## HgCd2Te2Se (space group Cmc21), calculated at 300 K
r2SCAN+rVV10 results
frequency below which heat is carried in 100 nm grains (50%): 31 cm-1
frequency below which heat is carried in 100 nm grains (90%): 80 cm-1

## MnInGaS4 (space group R3m), calculated at 600 K
r2SCAN+rVV10 results
frequency below which heat is carried in 100 nm grains (50%): 62 cm-1
frequency below which heat is carried in 100 nm grains (90%): 120 cm-1

## Ho3Cu3Sb4 (space group I-43d), at 300 K
r2SCAN results
frequency below which heat is carried in 100 nm grains (50%): 47 cm-1
frequency below which heat is carried in 100 nm grains (90%): 123 cm-1

## lanthanum fluorosulfide (space group P63/mmc), calculated at 600 K
r2SCAN results
frequency below which heat is carried in 100 nm grains (50%): 91 cm-1
frequency below which heat is carried in 100 nm grains (90%): 181 cm-1

## SrNiPuO6 (space group C2/c), calculated at 300 K
r2SCAN+U results
frequency below which heat is carried in 100 nm grains (50%): 63 cm-1
frequency below which heat is carried in 100 nm grains (90%): 205 cm-1

## Cs3Fe2F9 (space group P63/mmc), calculated at 300 K
r2SCAN+U results
frequency below which heat is carried in 100 nm grains (50%): 40 cm-1
frequency below which heat is carried in 100 nm grains (90%): 243 cm-1

## aluminum niobate (space group Pbcn), calculated at 600 K
r2SCAN results
frequency below which heat is carried in 100 nm grains (50%): 140 cm-1
frequency below which heat is carried in 100 nm grains (90%): 417 cm-1

## GaCrO3 (space group C2/c), calculated at 300 K
r2SCAN+U results
frequency below which heat is carried in 100 nm grains (50%): 110 cm-1
frequency below which heat is carried in 100 nm grains (90%): 274 cm-1

## Na3SnSi3O9F (space group C2/m), calculated at 300 K
r2SCAN results
frequency below which heat is carried in 100 nm grains (50%): 68 cm-1
frequency below which heat is carried in 100 nm grains (90%): 255 cm-1

## BaPtRuO6 (space group P312), calculated at 600 K
r2SCAN results
frequency below which heat is carried in 100 nm grains (50%): 66 cm-1
frequency below which heat is carried in 100 nm grains (90%): 196 cm-1

## calcium sulfate (space group P6222), calculated at 600 K
r2SCAN results
frequency below which heat is carried in 100 nm grains (50%): 63 cm-1
frequency below which heat is carried in 100 nm grains (90%): 210 cm-1

## CoSbS (space group Pbca), at 600 K
r2SCAN results
frequency below which heat is carried in 100 nm grains (50%): 81 cm-1
frequency below which heat is carried in 100 nm grains (90%): 155 cm-1